Simulation summary

PbIrPAs (space group P3m1) was studied in DFT-PBEsol, where its ΔHf equals 0.05 eV/atom.

Ba2NiMoSe6 (space group Fm-3m) was studied in AM05 (remark: doubtful: it includes the strain energy of another functional's geometry), where its ΔHf equals -0.79 eV/atom.